1. P21/c ZrO₂ with 12.5% of the cations replaced by Ga, charge-balanced by O vacancies at 3.12% site concentration, lattice-matched to the polar phase's (001) plane under 0% biaxial strain, own minimum-energy orientation, cation disorder from a single Zr₂₈Ga₄O₆₂ SQS: HSE06 on r²SCAN+rVV10 geometries (remark: not checked against measurements; the polar phase is strongly distorted) ΔE relative to the polar Pca2_1 film -20.5 meV per formula unit
2. amorphous Ga-Zn oxide (Ga:Zn = 1:1), O atom (neighbours Ga at 1.88 Å (which has 4 O), Ga at 1.89 Å (4 O), Zn at 1.92 Å (4 O)), defect-free, quenched sample 6, 1 eV broadening, energy scale calibrated to ZnO's measured peak: r²SCAN with half a core hole (remark: such values missed their lab check; a learned potential made the glass) leading-edge position of the O K-edge XAS at σ_abs = 0.25 Mb 532.87 eV, spectral centroid E_c of the oxygen K-edge absorption in the range 528 to 548 eV 539.23 eV, energy position of peak 1 of 3 in the O K-edge X-ray absorption near-edge structure 534.8 eV, O K-edge photoabsorption peak location (no. 2 of 3) 537.9 eV, energy position of peak 3 of 3 in the O K-edge absorption spectrum 540.9 eV
3. elementary step *SiHI₃ → *SiHI₂ + *I on tetragonal-phase MoSi₂(110) with mixed Mo/Si termination: RPBE//rev-vdW-DF2 (remark: not checked against measurements) energy of reaction with all species adsorbed separately -0.62 eV
4. the gas-phase oxidative addition WCp2 + GeH4 → WH(GeH3)Cp2: transition-state theory with Eckart tunneling on ωB97M-V//ωB97X-D3(BJ) (remark: this method missed its lab check on rates; spin-contaminated; needs a change of spin, so may be far slower; another path, which needs no crossing of spins, may set the rate; may be far slower at low pressure; strong spin-orbit coupling is left out) decadic logarithm of the fraction of reactive collisions for the singlet pathway in the infinite-pressure limit at 100 °C -7.3, decadic logarithm of the fraction of reactive collisions for the singlet pathway in the infinite-pressure limit at 200 °C -6.4, decadic logarithm of the fraction of reactive collisions for the singlet pathway in the infinite-pressure limit at 300 °C -5.9, decadic logarithm of the fraction of reactive collisions for the singlet pathway in the infinite-pressure limit at 400 °C -5.4
5. c-BN, N antisite on the B site (N_B), charge +1, spin 1/2, about C3v symmetry, nucleus: N with 3 B at 1.51 Å, with the most spin: HSE06 N_p↑ − N_p↓ in the atom's PAW sphere 0.416 electrons
6. antipolar orthorhombic (Pbca) HfO2 with Na on 6.25% of the cation sites and compensating vacancies on 4.69% of the O sites, stress-free, one quasi-random Hf30Na2O61 cell: LDA (remark: not checked against measurements) relative energy (polar Pca2_1 phase = 0) -12.1 meV per formula unit
7. monoclinic (P21/c) HfO2 with Ce on 12.5% of the cation sites, clamped to the polar phase's (001) plane at -2% biaxial strain, in its own lowest orientation, one quasi-random Hf28Ce4O64 cell: HSE06 on r²SCAN+rVV10 geometries (remark: not checked against measurements; the monoclinic phase is strongly distorted) ΔE relative to the polar Pca2_1 film -34.0 meV per formula unit
8. NH₃-assisted hydrolysis of the Si–O bond in Si(OH)₃–OPO(OH)₂ (PSG cluster model) in aqueous solution, extra explicit waters: 3, etchant: 1 M, mechanism: associative: ωB97M-V/SMD//B3LYP-D4 (remark: this method missed its lab check) reactant-complex free energy at 25 °C, referenced to the free reactants -60.1 kJ mol⁻¹, G_rel of the Si–O bond-forming, H-transfer transition state TS1 (25 °C, zero at separated reactants) -9.8 kJ mol⁻¹, ΔG(separated reactants → intermediate adduct) at 25 °C -18.1 kJ mol⁻¹, Gibbs energy ΔG of the post-reactive complex relative to the reactants at infinite separation (25 °C) -55.9 kJ mol⁻¹
9. amorphous Ga-Zn oxide (Ga:Zn = 5:1), O atom (bonded to 2 Ga and 1 Zn at 1.81 to 1.95 Å), defect-free, quenched sample 3: LAK on r²SCAN geometries (remark: such values missed their lab check; a learned potential made the glass) ¹⁷O NMR quadrupolar coupling parameter C_Q 4.65 MHz
10. conversion of cyclo[CH(SiCl)CHCHCHCH](ads) to Cp(ads) and SiCl(ads) on HfSi(210) terminated by silicon (cell setting b < c < a): RPBE//rev-vdW-DF2 (remark: not checked against measurements) energy of reaction with all species adsorbed separately -0.25 eV
11. HF attack on an In(OH)₂(H₂O)-AsH₂ cluster representing InAs with In–As bond rupture in aqueous medium, no additional explicit H2O molecules, 1 mol/L etchant, path in which the incoming group first binds to the metal: DLPNO-CCSD(T)/CBS//B3LYP-D4 plus ωB97M-V/SMD solvation (remark: this method missed its lab check; in ωB97M-V/SMD it lies below a neighboring minimum, so is no barrier from that side; includes the metal's uptake of water; the metal may hold too few waters) ΔG(TS3, In–As cleavage) vs. separated reactants at 25 °C 26.7 kJ mol⁻¹
12. hydroxyl-terminated MgO(111) slab with 13.1 bridging OH per nm², modified by substituting F for 13.1 OH per nm², reaction OH(surface) + HF(g) → F(surface) + H2O(g), simulation cell with a 0.92 nm² cross-section parallel to the surface: RPA@PBEsol//r²SCAN+rVV10 (remark: not checked against measurements) average reaction energy from zero to this coverage -0.68 eV
13. LaCl₃(101̄0), reaction La* + Cl* + H2O(g) → La(OH)* + HCl(g) at a top La atom (originally bonded to 8 Cl), simulation cell with a 1.96 nm² cross-section parallel to the surface: rev-vdW-DF2//r²SCAN+rVV10 (remark: not checked against measurements) reaction energy of the ligand uptake step 0.33 eV
14. a single H adatom on bare anatase TiO2(101): transition-state theory on r²SCAN+rVV10 (remark: this method missed its lab check on barriers) jump rate per path in the next-easiest direction after the easiest at 25 °C 3.7e-08 s⁻¹, jump rate per path in the next-easiest direction after the easiest at 100 °C 0.00048 s⁻¹, jump rate per path in the next-easiest direction after the easiest at 250 °C 24 s⁻¹, jump rate per path in the next-easiest direction after the easiest at 400 °C 9600 s⁻¹
15. amorphous indium-gallium oxide (2:1 In:Ga), Ga atom (neighbours O at 1.80, 1.88 and 1.90 Å; H at 1.73 Å; nearest metal In at 3.21 Å; 1.73 Å from the defect) at an O vacancy holding one H (charge +1; as H on metal; the missing O was bonded to 2 In and 1 Ga; nearest metals Ga at 1.9 Å, In at 2.1 Å, In at 2.2 Å, In at 3.4 Å and In at 3.6 Å): r2SCAN (remark: not checked against measurements; a learned potential made the glass; without the cell's charged background, about 0.2 eV higher per unit of positive charge; with the core hole its sign may differ) initial-state Ga 1s core-level binding energy shift relative to the Ga average in the defect-free film 0.69 eV, ΔE_B(Ga 1s, initial state) with respect to the same site in the defect-free cell 0.67 eV
16. amorphous In-Ga-Zn oxide (In:Ga:Zn = 1:2:1), O atom (bonded to 1 In and 2 Ga; 3.98 Å from the defect) at interstitial H (charge -1; as a hydroxyl; nearest metals Ga at 2.4 Å, Zn at 2.6 Å, In at 3.0 Å, Ga at 3.1 Å and Ga at 3.5 Å): r2SCAN (remark: not checked against measurements; a learned potential made the glass; it may ionize in a larger cell; metals trap two of the electrons, and in HSE06 such forms are almost never as stable as charge +1; without the cell's charged background, about 0.2 eV higher per unit of positive charge; with the core hole its sign may differ) initial-state O 1s core-level binding energy shift relative to the O average in the defect-free film 0.14 eV, ΔE_B(O 1s, initial state) with respect to the same site in the defect-free cell 0.04 eV
17. alpha-Al₂O₃, C–C defect pair (C_O–C_O), charge +1, spin 1/2, about C1 symmetry, nucleus: Al with 5 O at 1.86 to 1.98 Å and 1 C at 2.04 Å, 2.04 Å from the atom with the most spin: DD-PBE0 on HSE06 geometries local spin population from Voronoi analysis 0.032 electrons
18. the reaction N2H4* → NH2NH* + H* on Rh(211) precovered with 1.7 acac per nm², 1.78 nm² cell, acac: acetylacetonate: r²SCAN+rVV10//rev-vdW-DF2 (remark: the same calculation in rev-vdW-DF2 missed its lab check on clean surfaces' barriers; the slab's lower magnetic state isn't used; the clean surface's cell may differ in width) ΔE_a,app (covered − clean), with gas-phase reference states 0.05 eV
19. alpha-quartz GeO₂, F–vacancy defect pair (F_O–Va_O), q = 0, S = 1/2, approximately C1 symmetry: HSE06 (remark: this charge is never the stable one) summed spin population Σρ(F) 0.01 electrons, summed spin population Σρ(Ge) 0.61 electrons, summed spin population Σρ(O) 0.38 electrons
20. restructured bare β-Si₃N₄(0001) surface, one impact of a neutral 15 eV Ar atom, 0 K slab, normal-incidence trajectory whose line lies 1.78 Å from N 0.8 Å under the top and 0.46 Å from Si 1.9 Å under the top, taken at the projectile's force maximum: PBEsol on r²SCAN geometries (remark: not checked against measurements; one trajectory, not a mean) potential energy with respect to the substrate at rest and the projectile at infinite separation 8.76 eV
21. N on O's site with added H near the interface of amorphous Al2O3 on amorphous InGaZnO4, 6.5 Å into the amorphous InGaZnO4 from interface 1: TASK (remark: one site in one model; the passivant doesn't stay bonded at the defect; includes a wider rearrangement of the stack; the same calculation in HSE06 missed its lab check) thermodynamic transition level ε(+3/0) relative to the valence band maximum of amorphous InGaZnO₄ 1.12 eV
22. SiC [P63mc], F on C's site at the Si core of the basal 90° Shockley partial, 4H polytype, Burgers vector 1/3⟨1-100⟩, line along ⟨11-20⟩, glide plane (0001), core structure: glide set, with the single-period reconstruction, one defect per 12.3 Å of line: r2SCAN (remark: this method missed its lab check in Si; the clean core has a lower form, which was corrected for) E_b to the dislocation (E_b > 0 attractive), E_F − E_VBM = 0.51 eV 1.80 eV, E_b to the dislocation (E_b > 0 attractive), E_F − E_VBM = 2.07 eV 2.86 eV
23. amorphous Al2O3 on β-Ga2O3(-201), O atom (bonded to 3 Al at 1.78 to 1.93 Å; 2.3 Å from the defect's centre; 4.3 Å into the amorphous Al2O3 from the interface) at an O vacancy (charge 0; 2.6 Å into the amorphous Al2O3 from the interface) in a stack: HSE06 ΔSCF (remark: atoms' shifts narrowly missed their lab check; one small model of the interface; the glass has partly ordered; includes this model's interface dipole) E_B shift of O 1s referenced to the mean line in β-Ga₂O₃ without the defect -0.57 eV
24. α-quartz SiO2(0001) with 9.7 geminal silanols per nm², after 6.3 exchanges per nm² of OH for Cl, one impact of a neutral 50 eV Ar atom, incident along the normal, aimed at a point 0.1 Å from the highest Si atom, on a line that passes 1.97 Å from Cl 2.7 Å above the top and 1.32 Å from H 1.7 Å above the top, slab at 0 K, at the moment of the greatest force on the projectile: RPBE on r²SCAN geometries (remark: not checked against measurements; one trajectory, not a mean) potential energy with respect to the substrate at rest and the projectile at infinite separation 21.96 eV
25. bare bixbyite In2O3(111), ligand transfer O* + POCl3 → O-POCl2* + Cl*, which hands Cl to a top In atom (originally bonded to 5 O), 1.78 nm² cell: transition-state theory on ωB97M-V//r²SCAN+rVV10 (remark: not checked against measurements; the ligand ends on another atom) log10(k/s⁻¹) from the start of the reaction path at 150 °C 8.1, log10(k/s⁻¹) from the start of the reaction path at 250 °C 8.9, log10(k/s⁻¹) from the start of the reaction path at 350 °C 9.4
26. gaseous CoCp(vtms), name: (cyclopentadienyl)(vinyltrimethylsilane)cobalt: binary-encounter-Bethe (BEB) theory on Hartree-Fock orbitals with an ωB97M-V threshold (remark: not checked against measurements) electron-impact TICS at 50 eV 27.5 Å², electron-impact TICS at 70 eV 29.5 Å², electron-impact TICS at 100 eV 29.1 Å², electron-impact TICS at 200 eV 23.6 Å², electron-impact TICS at 500 eV 14.2 Å², electron-impact TICS at 1000 eV 8.72 Å²
27. wurtzite GaN [P6₃mc, #186], P–vacancy defect pair (P_N–Va_N), spin-polarized, total moment 0 μB at charge state +3 and 1 μB at charge state +2: r2SCAN (remark: one charge is never the lowest (negative U); one charge would lose its carrier to a band; such values missed their lab check) Franck–Condon energy E_FC in final charge state +3, from the ground-state geometry of initial charge state +2 0.70 eV, Huang–Rhys factor on the q = +3 potential energy surface, starting from the q = +2 structure 33, effective phonon frequency ħΩ for charge state +3 in the +3/+2 configuration coordinate diagram 18 meV, Franck–Condon energy E_FC in final charge state +2, from the ground-state geometry of initial charge state +3 0.86 eV, Huang–Rhys factor on the q = +2 potential energy surface, starting from the q = +3 structure 39, effective phonon frequency ħΩ for charge state +2 in the +3/+2 configuration coordinate diagram 19 meV
28. amorphous InGaZnO₄ with 6.9 OH/nm², band of the Hf-Cl stretch of Cl bonded to Hf (mixed with the motion of the slab's own bonds; one mode per cell) at the reacting site before the step O-HfCl3* + H2O → O-HfCl2(OH)* + HCl (earlier: HfCl4 binds at O-H and loses Cl as HCl), cell covering 1.2 square nanometres: r²SCAN+rVV10 (remark: not checked against measurements; one small patch, and a learned potential made the glass; other bonds also changed, which the equation doesn't show; less sure, as it couples to atoms that were held) infrared band strength per cell for out-of-plane polarisation 15 km/mol
29. V_O near the amorphous-Al₂O₃/ZnO(112̄0) interface, a-Al₂O₃, distance to interface 1: 5.3 Å, site coordination: 3 Al, E_F = E_VBM(ZnO), reference: O₂ molecule: r2SCAN (remark: one site in one model; not checked against measurements) formation energy, charge state 0 6.45 eV
30. reaction RhCl3* + Si* → RhCl2* + SiCl* on Si-terminated MnP-type RhSi(011) (axes b < a < c) precovered with 12.6 Si per nm², 1.58 nm² of surface per periodic cell: RPBE//rev-vdW-DF2 (remark: the surface itself rearranges; the layer rearranges into a higher form than its reference, and a lower one may exist; it may split as it lands; the barrier may be too high, as the path starts above the reactants' lowest state; the search may have missed a lower arrangement of the layer; further bonds break past the saddle) E_a relative to separately adsorbed reactants 2.38 eV
31. cubic Y2O3 [Ia-3], Zn on Y's site, charge 0, spin 1/2, on the Y site with 6 O at a mean 2.28 Å, about C1 symmetry, nucleus: O with 4 Y at 2.26 to 2.37 Å, 2.79 Å from the atom with the most spin: HSE06 (remark: a lower, rearranged state exists; the sign means little, as η is near 1) electric quadrupole interaction constant eQV_zz/h of O-17 1.09 MHz, EFG asymmetry parameter η 0.94
32. single Nb atom adsorbed on Mo(211): transition-state theory on r²SCAN+rVV10 (remark: this method missed its lab check on barriers; the program warned about an electronic state; the slab's magnetism may be an artefact) jump rate per path in the next-easiest direction after the easiest at 25 °C 2.8e-30 s⁻¹, jump rate per path in the next-easiest direction after the easiest at 100 °C 7.9e-22 s⁻¹, jump rate per path in the next-easiest direction after the easiest at 250 °C 3.3e-12 s⁻¹, jump rate per path in the next-easiest direction after the easiest at 400 °C 7.2e-07 s⁻¹